| Formula | Space group | Case | Functional | Remark | Result |
|---|---|---|---|---|---|
| HfZrO4 | Pc | N on O's site, polar orthorhombic phase, Hf and Zr in alternate (001) planes, charge 0, spin 1/2, on the O site with 2 Hf and 1 Zr at a mean 2.11 Å, about C1 symmetry | r2SCAN on HSE06 geometries | this charge is never the stable one | summed spin population Σρ(Hf) -0.01 electrons; summed spin population Σρ(N) 0.82 electrons; summed spin population Σρ(O) 0.20 electrons; summed spin population Σρ(Zr) -0.01 electrons |
| zircon-type hafnium orthosilicate | - | P_Si defect, 0 charge state, S = 1/2, symmetry close to C2 | r2SCAN on HSE06 geometries | this charge is never the stable one | summed spin population Σρ(Hf) 0.05 electrons; summed spin population Σρ(O) 0.46 electrons; summed spin population Σρ(P) 0.48 electrons; summed spin population Σρ(Si) 0.01 electrons |
| monoclinic hafnia | P21/c, monoclinic | W_Hf defect, charge state -2, total spin 1, approximate point group C1 | HSE06 | this charge is never the stable one | summed spin population Σρ(Hf) 0.02 electrons; summed spin population Σρ(O) 0.41 electrons; summed spin population Σρ(W) 1.56 electrons |